Computed values

r²SCAN+rVV10 with HSE06 band edges run on Fm-3m KF(100) on Pnma CaTiO3(010) finished: VBM of KF relative to CaTiO₃ = -2.81 eV, CBM of KF relative to CaTiO₃ = 1.66 eV
r²SCAN+rVV10 with HSE06 band edges run on cubic CsPbF₃(110)/trigonal SiO₂(101̄1) heterostructure, lattice match 2 finished: VBM of CsPbF₃ relative to SiO₂ = 3.82 eV, CBM of CsPbF₃ relative to SiO₂ = -1.28 eV
r²SCAN+rVV10 with HSE06 band edges run on rhombohedral NaErS₂(101̄4)/tetragonal CuGaS₂(110) heterostructure (remark: 4f levels left out) finished: VBM of NaErS₂ relative to CuGaS₂ = -1.36 eV, CBM of NaErS₂ relative to CuGaS₂ = -0.401 eV
r²SCAN+rVV10 with HSE06 band edges run on P-4m2 InGaP2(001) [zincblende (100)] on Pnma Sr2Si(001) finished: VBM of InGaP₂ relative to Sr₂Si = -0.416 eV, CBM of InGaP₂ relative to Sr₂Si = 0.573 eV
r²SCAN+rVV10 with HSE06 band edges run on triclinic HfZrO₄(001) [baddeleyite (001)]/trigonal CaSb₂O₆(101̄2) heterostructure finished: VBM of HfZrO₄ relative to CaSb₂O₆ = 0.966 eV, CBM of HfZrO₄ relative to CaSb₂O₆ = 1.53 eV
r²SCAN+rVV10 with HSE06 band edges run on I4/mmm Rb2HgO2(001) on Fm-3m SnTe(100) finished: VBM of Rb₂HgO₂ relative to SnTe = -0.386 eV, CBM of Rb₂HgO₂ relative to SnTe = 2.75 eV
r²SCAN+rVV10 with HSE06 band edges run on hexagonal WSe₂(0001)/cubic CaF₂(111) heterostructure finished: VBM of WSe₂ relative to CaF₂ = 4.50 eV, CBM of WSe₂ relative to CaF₂ = -3.58 eV
r²SCAN+rVV10 with HSE06 band edges run on cubic Li₂O(111)/orthorhombic Sr₂Sn(100) heterostructure finished: VBM of Li₂O relative to Sr₂Sn = -4.03 eV, CBM of Li₂O relative to Sr₂Sn = 2.11 eV
r²SCAN+rVV10 with HSE06 band edges run on cubic Xe(110)/orthorhombic KCuO₂(110) heterostructure finished: VBM of Xe relative to KCuO₂ = -2.63 eV, CBM of Xe relative to KCuO₂ = 1.40 eV
r²SCAN+rVV10 with HSE06 band edges run on cubic HoN(100)/tetragonal Cu₂ZnSnS₄(001) heterostructure (remark: 4f levels left out) finished: VBM of HoN relative to Cu₂ZnSnS₄ = 0.294 eV, CBM of HoN relative to Cu₂ZnSnS₄ = -0.206 eV
r²SCAN+rVV10 with HSE06 band edges run on I4/mmm Na2HgO2(001) on Fd-3m Ge(111) finished: VBM of Na₂HgO₂ relative to Ge = -0.827 eV, CBM of Na₂HgO₂ relative to Ge = 1.29 eV
r²SCAN+rVV10 with HSE06 band edges run on orthorhombic Sb₂Se₃(101)/rhombohedral RbPrSe₂(101̄1) heterostructure (remark: 4f levels left out) finished: VBM of Sb₂Se₃ relative to RbPrSe₂ = 0.378 eV, CBM of Sb₂Se₃ relative to RbPrSe₂ = -0.796 eV
r²SCAN+rVV10 with HSE06 band edges run on rhombohedral BaTiO₃(112̄0)/orthorhombic PtO₂(100) heterostructure finished: VBM of BaTiO₃ relative to PtO₂ = -1.18 eV, CBM of BaTiO₃ relative to PtO₂ = 0.370 eV
r²SCAN+rVV10 with HSE06 band edges run on cubic BeTe(110)/tetragonal Ba₂SnO₄(001) heterostructure, lattice match 2 finished: VBM of BeTe relative to Ba₂SnO₄ = -0.421 eV, CBM of BeTe relative to Ba₂SnO₄ = -2.46 eV
r²SCAN+rVV10 with HSE06 band edges run on Pnma SnS(100) on R-3m KDyS2(10-14) (remark: 4f levels left out) finished: VBM of SnS relative to KDyS₂ = 1.29 eV, CBM of SnS relative to KDyS₂ = -0.644 eV
r²SCAN+rVV10 with HSE06 band edges run on P63/mmc MoTe2(0001) on Pnma ThS2(001), fit 2 finished: VBM of MoTe₂ relative to ThS₂ = -0.0800 eV, CBM of MoTe₂ relative to ThS₂ = -0.519 eV